Calculated properties

PBEsol gives tetragonal RuCePO [No. 129] (remark: doubtful: the average over energy may be far from the value at the Fermi level itself, and can even change the other way) a density of states within about 0.2 eV of the Fermi level of 1.245 states/eV per atom and a spin polarisation near the Fermi level of 60.33 %.
rSCAN predicts that tetragonal Ni2HfSi2 [No. 139] has a density of states within about 0.2 eV of the Fermi level of 0.494 states/eV per atom.
LDA gives monoclinic NbGaTe4 [No. 10] a density of states within about 0.2 eV of the Fermi level of 0.554 states/eV per atom.
PBEsol predicts that orthorhombic Hf3SiO4 [No. 44] has a density of states within about 0.2 eV of the Fermi level of 0.370 states/eV per atom.
PBE+D3 predicts that Ag5CuSn2 [Pm] has a density of states within about 0.2 eV of the Fermi level of 0.263 states/eV per atom.
PBE gives Nb2MnSi6 [C222] (+3% biaxial strain in the (001) plane) a density of states within about 0.2 eV of the Fermi level of 0.247 states/eV per atom, a spin polarisation near the Fermi level of -37.77 %, a largest spin moment on one atom of 1.162 μB, an energy relative to the unstrained cell of 24.42 meV/atom and a mean in-plane stress, positive in tension of 9.013 GPa.
PBEsol predicts that tetragonal NbV3C4 [No. 123] has a density of states within about 0.2 eV of the Fermi level of 0.551 states/eV per atom.
PBE gives SiSn [Pm-3m] (remark: doubtful) a density of states within about 0.2 eV of the Fermi level of 0.524 states/eV per atom.
LDA gives tetragonal Al2CoIr [No. 123] (+0.8% uniaxial strain along [100]) a density of states within about 0.2 eV of the Fermi level of 0.372 states/eV per atom, a mean Fermi velocity of 3.482 10⁵ m/s and a largest spin moment on one atom of 0.001 μB.
r2SCAN gives MgCuPI [Pmm2] a density of states within about 0.2 eV of the Fermi level of 0.466 states/eV per atom and a mean Fermi velocity of 3.305 10⁵ m/s.
WC predicts that A15 SnNb3 has a density of states within about 0.2 eV of the Fermi level of 1.450 states/eV per atom.
PBEsol predicts that simple cubic Sb (at 4.5 GPa) has a density of states within about 0.2 eV of the Fermi level of 0.462 states/eV per atom and a mean Fermi velocity of 16.20 10⁵ m/s.
PBEsol predicts that PtAu3Sn4 [P2/m] has a density of states within about 0.2 eV of the Fermi level of 0.345 states/eV per atom.
PBEsol predicts that orthorhombic Ni2Pt3MnRu2 [No. 65] has a density of states within about 0.2 eV of the Fermi level of 1.496 states/eV per atom, a spin polarisation near the Fermi level of -1.60 % and a largest spin moment on one atom of 2.618 μB.
PBE predicts that rhombohedral SnGe [No. 166] has a density of states within about 0.2 eV of the Fermi level of 0.191 states/eV per atom.
PBE predicts that orthorhombic Ga4NAs3 [No. 65] (at 4 GPa) has a density of states within about 0.2 eV of the Fermi level of 0.386 states/eV per atom.
PBE gives hexagonal GaBC [No. 187] (on the lattice of AlBC) a density of states within about 0.2 eV of the Fermi level of 0.188 states/eV per atom and a mean Fermi velocity of 10.09 10⁵ m/s.
LDA gives YPtIn [P-62m] a density of states within about 0.2 eV of the Fermi level of 0.658 states/eV per atom.
PW91 predicts that cubic CoLaO3 (at 1.5 GPa) has a density of states within about 0.2 eV of the Fermi level of 0.758 states/eV per atom, a spin polarisation near the Fermi level of -76.59 % and a largest spin moment on one atom of 1.188 μB.
vdW-DF-cx predicts that trigonal SnTe2 [No. 164] has a density of states within about 0.2 eV of the Fermi level of 0.572 states/eV per atom and a mean Fermi velocity of 9.099 10⁵ m/s.
r2SCAN gives monoclinic NbTa2TiN4 [No. 10] (at 6 GPa) a density of states within about 0.2 eV of the Fermi level of 0.416 states/eV per atom.
revTPSS gives rhombohedral VTiCSi [No. 160] (at 6 GPa) a density of states within about 0.2 eV of the Fermi level of 0.772 states/eV per atom and a mean Fermi velocity of 2.876 10⁵ m/s.
SCAN gives tetragonal ZnRhLa2 [No. 123] a density of states within about 0.2 eV of the Fermi level of 0.728 states/eV per atom and a mean Fermi velocity of 4.536 10⁵ m/s.
LDA gives cubic NiTlCs2F6 [No. 225] a density of states within about 0.2 eV of the Fermi level of 0.229 states/eV per atom, a spin polarisation near the Fermi level of 99.97 % and a largest spin moment on one atom of 0.914 μB.
r2SCAN gives monoclinic Al5PtCo [No. 8] a density of states within about 0.2 eV of the Fermi level of 0.351 states/eV per atom.
PBEsol predicts that rhombohedral NbTaC2 [No. 166] (-1.5% uniaxial strain along [1-100]) has a density of states within about 0.2 eV of the Fermi level of 0.332 states/eV per atom, a mean Fermi velocity of 7.566 10⁵ m/s, an energy relative to the unstrained cell of 3.970 meV/atom and a uniaxial stress, positive in tension of -7.691 GPa.
PBEsol gives hexagonal BiCu [No. 194] (+1.2% uniaxial strain along [1-100]) a density of states within about 0.2 eV of the Fermi level of 0.400 states/eV per atom, a mean Fermi velocity of 8.848 10⁵ m/s, an energy relative to the unstrained cell of 0.545 meV/atom and a uniaxial stress, positive in tension of 0.824 GPa.
r2SCAN gives trigonal Nb2MoN3 [No. 164] a density of states within about 0.2 eV of the Fermi level of 0.553 states/eV per atom.
PBEsol predicts that tetragonal Al2CoRu [No. 123] (-1% uniaxial strain along [110]) has a density of states within about 0.2 eV of the Fermi level of 0.601 states/eV per atom, a mean Fermi velocity of 4.006 10⁵ m/s, an energy relative to the unstrained cell of 1.094 meV/atom and a uniaxial stress, positive in tension of -2.677 GPa.
WC gives PdCuSnBi [P3m1] a density of states within about 0.2 eV of the Fermi level of 0.392 states/eV per atom and a mean Fermi velocity of 9.366 10⁵ m/s.
r2SCAN gives rhombohedral TaVCSi [No. 160] a density of states within about 0.2 eV of the Fermi level of 0.889 states/eV per atom and a mean Fermi velocity of 3.521 10⁵ m/s.
LDA gives tetragonal Sn3Ge2 [No. 127] a density of states within about 0.2 eV of the Fermi level of 0.469 states/eV per atom.